Compound	Symmetry	Case	Theory	Remark	Static dielectric constant
monoclinic AuAgBaF₆	#5	-	r2SCAN+D3(BJ)-ATM	doubtful	9.2
orthorhombic CdBaF₄	#36	-	DFT (PBEsol)	-	11.0
SrAcGaO4	I4mm	-	DFT (PBEsol)	-	24.4
Cu3In2AlO6	C2/m	-	DFT (PBEsol)	doubtful	9.2
cubic perovskite MgCsCl₃	-	-	DFT-LDA	-	7.9
orthorhombic AgMgCsSe₂	#67	-	N12	-	10.3
cubic Li₂NaSb	#225	-	DFT (PBEsol)	-	16.2
KInCl3	R3	+1% biaxial strain in the (0001) plane	r2SCAN meta-GGA	-	10.1